Calculated properties

r²SCAN+rVV10 predicts that a shorted capacitor of tetragonal (P4mm) PbZr0.5Ti0.5O3 (001) between V(001) electrodes (17 cation planes thick, ending in (Zr,Ti)O2, ordered alloy, bcc V strained to fit the film, abrupt single-domain model, planes counted from the interface that the polarization points away from) (remark: not checked against measurements; the electrode is strained by up to 5.3%) has a mean cation Bader charge q_Bader in cation plane 1 of 2.31 e, a mean cation Bader charge q_Bader in cation plane 2 of 1.40 e, a mean cation Bader charge q_Bader in cation plane 3 of 2.45 e, a mean cation Bader charge q_Bader in cation plane 4 of 1.40 e, a mean cation Bader charge q_Bader in cation plane 5 of 2.46 e and a mean cation Bader charge q_Bader in cation plane 6 of 1.40 e.

r²SCAN+rVV10 gives an orthorhombic (Pca2_1) ZrO2(001) ferroelectric capacitor with Mo(110) electrodes at zero bias (8 cation planes thick, bcc Mo strained to fit the film, abrupt single-domain model, polarization counted from cubic fluorite, with 1/2 O removed for each outermost cation at its top interface, polarized away from the top interface, planes counted from the interface that the polarization points away from) (remark: not checked against measurements) a mean cation Bader charge q_Bader in cation plane 1 of 2.31 e, a mean cation Bader charge q_Bader in cation plane 2 of 2.68 e, a mean cation Bader charge q_Bader in cation plane 3 of 2.68 e, a mean cation Bader charge q_Bader in cation plane 4 of 2.68 e, a mean cation Bader charge q_Bader in cation plane 5 of 2.68 e and a mean cation Bader charge q_Bader in cation plane 6 of 2.68 e.

r²SCAN+rVV10 gives an orthorhombic (Pca2_1) ZrO2(111) ferroelectric capacitor with Ru(0001) electrodes at zero bias (6 cation planes thick, hcp Ru strained to fit the film, abrupt single-domain model, polarization counted from cubic fluorite, with 1/2 F added for each outermost cation at its top interface, polarized toward the top interface, planes counted from the interface that the polarization points away from) (remark: not checked against measurements; the film became distorted at an interface) a mean cation Bader charge q_Bader in cation plane 1 of 2.58 e, a mean cation Bader charge q_Bader in cation plane 2 of 2.68 e, a mean cation Bader charge q_Bader in cation plane 3 of 2.68 e, a mean cation Bader charge q_Bader in cation plane 4 of 2.68 e, a mean cation Bader charge q_Bader in cation plane 5 of 2.68 e and a mean cation Bader charge q_Bader in cation plane 6 of 2.61 e.

r²SCAN+rVV10 predicts that a (001)-oriented ferroelectric PbZr0.5Ti0.5O3 film (P4mm) sandwiched between short-circuited TiN(001) electrodes (16 cation planes thick, ending in (Zr,Ti)O2 below and PbO above, ordered alloy, rock-salt TiN strained to fit the film, abrupt single-domain model, polarized away from the top interface, planes counted from the interface that the polarization points away from) (remark: not checked against measurements; the electrode is strained by up to 5.5%) has a mean cation Bader charge q_Bader in cation plane 1 of 1.28 e, a mean cation Bader charge q_Bader in cation plane 2 of 2.43 e, a mean cation Bader charge q_Bader in cation plane 3 of 1.39 e, a mean cation Bader charge q_Bader in cation plane 4 of 2.45 e, a mean cation Bader charge q_Bader in cation plane 5 of 1.40 e and a mean cation Bader charge q_Bader in cation plane 6 of 2.45 e.

r²SCAN+rVV10 predicts that a ferroelectric o-phase (Pca21) Hf0.5Zr0.5O2 (001) layer between two grounded Ti-terminated TiN (111) contacts (8 cation planes thick, ordered alloy, rock-salt TiN strained to fit the film, abrupt single-domain model, polarization counted from cubic fluorite, polarized from bottom to top, with one added H atom between cation planes 6 and 7 from the bottom, one per 79 Å², neutral cell, planes counted from the interface that the polarization points away from) (remark: not checked against measurements; the film became distorted at an interface) has a mean cation Bader charge q_Bader in cation plane 1 of 2.19 e, a mean cation Bader charge q_Bader in cation plane 2 of 2.67 e, a mean cation Bader charge q_Bader in cation plane 3 of 2.67 e, a mean cation Bader charge q_Bader in cation plane 4 of 2.67 e, a mean cation Bader charge q_Bader in cation plane 5 of 2.67 e and a mean cation Bader charge q_Bader in cation plane 6 of 2.66 e.

r²SCAN+rVV10 predicts that (0001)-oriented wurtzite-type Al0.67Sc0.33N between Ru(0001) electrodes at zero bias (8 cation planes thick, ordered alloy with zigzag chains of the rarer cation, hcp Ru strained to fit the film, abrupt single-domain model, with 1/3 N added for each outermost cation at its top interface, polarized toward the top interface, planes counted from the interface that the polarization points away from) (remark: not checked against measurements) has a mean cation Bader charge q_Bader in cation plane 1 of 2.20 e, a mean cation Bader charge q_Bader in cation plane 2 of 2.23 e, a mean cation Bader charge q_Bader in cation plane 3 of 2.23 e, a mean cation Bader charge q_Bader in cation plane 4 of 2.23 e, a mean cation Bader charge q_Bader in cation plane 5 of 2.23 e and a mean cation Bader charge q_Bader in cation plane 6 of 2.23 e.